DFT results

CaMgTe2 in Fd-3m, No. 227 | r²SCAN+rVV10 | volume: 28.9 Å³ per atom